{"formula": "Nb6MgO16", "sg": "P1", "xc": "DFT (r2SCAN)", "shear modulus [GPa]": 74, "Young's modulus [GPa]": 190}